First-principles data

According to PBEsol on rescaled r2SCAN geometries, the Mn-S pair (Mn on Cu's site and S on Cu's site) in Cu (Fm-3m) (108-site supercell) (remark: not checked against measurements; only an order of magnitude, with no vibrational entropy) has a log10 of the equilibrium pairing constant (the pairs' concentration over the product of the lone atoms', all per host atom, in dilute solution at 100 °C) of 2.7 and a log10 of the equilibrium pairing constant (the pairs' concentration over the product of the lone atoms', all per host atom, in dilute solution at 400 °C) of 2.1. At the RPBE on rescaled r2SCAN geometries level, the C-F pair (interstitial C and F off-centre on a vacant Ru site) in hexagonal Ru (P6₃/mmc) (supercell, N_sites = 96) (remark: not checked against measurements; may include binding to the vacancy beside F; the interaction reaches far, so further shells and periodic images may matter; only an order of magnitude, with no vibrational entropy) shows a log10 of the equilibrium pairing constant (the pairs' concentration over the product of the lone atoms', all per host atom, in dilute solution at 100 °C) of 10.6 and a log10 of the equilibrium pairing constant (the pairs' concentration over the product of the lone atoms', all per host atom, in dilute solution at 400 °C) of 6.1.